First-principles data

| formula | method | remark | length of the breaking Br-Si bond in the transition state [Å] | imaginary frequency of the transition state (magnitude, rigid slab) [cm⁻¹] | net adsorbate charge at the transition state from Bader analysis [e] | E_ZPE(TS) − E_ZPE(IS) [eV] |
|---|---|---|---|---|---|---|
| SiBr₂I₂* → SiBrI₂* + Br* on Si-terminated TiSi(210) (b < c < a) | rev-vdW-DF2 | an earlier saddle may be higher; it probably has a faster way to split; the saddle is mainly another motion than the bond's breaking | 2.93 | 29 | -0.95 | -0.01 |